Within r²SCAN+rVV10, AgCdAlTe3 (space group I-42d) is found to have a heat of formation of -0.4 eV/atom.
Sr3Ga2N4 (space group C2/c) was studied in HSE06, where its magnetization M equals 0.0 μ_B/atom.